First-principles data

With r2SCAN, we obtain for interstitial O at the As core of the Lomer edge dislocation in GaAs in F-43m (Burgers vector 1/2⟨110⟩, line along ⟨110⟩, glide plane (001), core structure: 5/7 ring, one defect per 16.0 Å of line) (remark: the crystal between the cell's cores is strongly sheared) a d_NN(O) at the dislocation core, q = -2 of 1.89 Å, a Löwdin Q(O), core site, charge state -2 of -0.73 e, a distance r from the core center, most stable site, charge state -2 of 1.7 Å and an excess Voronoi volume of its most stable site in the clean dislocation core, for charge state -2 of 12.9 %.
With transition-state theory with Eckart tunneling on ωB97M-V//ωB97X-D3(BJ), we obtain for the gas-phase protolysis GeCl4 + CH3C(O)OH → GeCl3OC(CH3)(O) + HCl (remark: this method missed its lab check on rates) a decadic logarithm of the reaction rate constant in cm³ per molecule per second at 100 °C in the high-pressure limit of -23.3, a decadic logarithm of the reaction rate constant in cm³ per molecule per second at 200 °C in the high-pressure limit of -21.5, a decadic logarithm of the reaction rate constant in cm³ per molecule per second at 300 °C in the high-pressure limit of -20.3 and a decadic logarithm of the reaction rate constant in cm³ per molecule per second at 400 °C in the high-pressure limit of -19.4.
With optB88-vdW//rev-vdW-DF2, we obtain for EtCp adsorbed on Ni/Si-terminated NiSi(111) precovered with 1.9 (EtCp) per nm² (periodic surface cell of 1.54 square nanometres) (remark: the same calculation in rev-vdW-DF2 missed its lab check on clean surfaces) a formation energy referenced to gas-phase CH4 and H2 of 5.21 eV.
Calculations on the gas-phase dissociative ionization e⁻ + GaH2(SMe) → GaH2 + SMe⁺ (rearranged) + 2 e⁻ with CCSD(T)//ωB97X-D3(BJ) (remark: not checked against measurements) yield a 0 K thermochemical threshold energy of 11.46 eV.